Li3FeO4 (Cmmm) by r²SCAN+U -> magnetic moment 0.00 μB/atom
FeMnCuO4 (Imma) by DFT (r2SCAN) -> magnetic moment 0.00 μB/atom
Zn3Na2S4 (Ibam) by r²SCAN+rVV10 -> magnetic moment 0.00 μB/atom
WPb2O5 (P4mm) by r²SCAN+rVV10 -> magnetic moment 0.00 μB/atom
CoBaTeO6 (P312) by r²SCAN+U -> magnetic moment 0.00 μB/atom
TiMgSrO4 (P4mm) by DFT (r2SCAN) -> magnetic moment 0.00 μB/atom
ZrCl4 (P2/c) by r²SCAN+rVV10 -> magnetic moment 0.00 μB/atom
Mg3CaI8 (P-3m1) by r²SCAN+rVV10 -> magnetic moment 0.00 μB/atom
Na3ZnO(PO4) (Pna21) by DFT (r2SCAN) -> magnetic moment 0.00 μB/atom
TcPaP (P6_3/mmc) by DFT (PBEsol) -> magnetic moment 0.00 μB/atom
BiHoSr2O6 (P2_1/c) by DFT (PBE) (remark: 4f moments left out) -> magnetic moment 0.00 μB/atom
LaFe5As3 (P21/m) by DFT (r2SCAN) -> magnetic moment 1.57 μB/atom
Tl2Cu3GaSe4 (P42/mcm) by DFT (r2SCAN) -> magnetic moment 0.00 μB/atom
Mn2Sr3O6 (R-3m) by r²SCAN+U -> magnetic moment 0.00 μB/atom
RuCs2Cl4F2 (I4/mmm) by r²SCAN+rVV10 (remark: the magnetic order is undecided) -> magnetic moment 0.00 μB/atom
Fe2P-type ZrO2 by DFT (PBE) -> magnetic moment 0.00 μB/atom